GGA-PBE predicts that lutetium tantalate (LuTaO4) in P4/nbm has a magnetic moment of 0.00 μ_B/atom.
r²SCAN predicts that ZnAlPS in R3 has a magnetic moment of 0.00 μ_B/atom.
r²SCAN predicts that CeReB4 in Pbam has a magnetic moment of 0.00 μ_B/atom.
r²SCAN predicts that AlSnSr in P3m1 has a magnetic moment of 0.00 μ_B/atom.
HSE predicts that Na2CuCdF7 in Imma has a magnetic moment of 0.00 μ_B/atom.
GGA-PBEsol gives sodium ozonide (NaO3) in Imm2 a magnetic moment of 0.00 μ_B/atom.
GGA-PBE predicts that α-As2BaZn2 has a magnetic moment of 0.00 μ_B/atom.
HSE predicts that CaPb2F6 in P-62m has a magnetic moment of 0.00 μ_B/atom.